| compound | case | functional | remark | energy of the initial state relative to the neutral dangling bond alone and NH3 in the gas [eV] | energy of the transition state relative to the neutral dangling bond alone and NH3 in the gas [eV] |
|---|---|---|---|---|---|
| near-interface Ga dangling bond backed by three As, Al$_{2}$O$_{3}$ on In$_{0.5}$Ga$_{0.5}$As(110) | 1.2 Å into the In0.5Ga0.5As from interface 1, the upper (110) face of In0.5Ga0.5As against Al2O3, total charge 0, reaction: Ga• + NH3 → Ga-NH2 + H | r²SCAN+rVV10 | one path at one site in one model; the released atom ends up bonded, not free; not checked against measurements | -0.31 | 0.72 |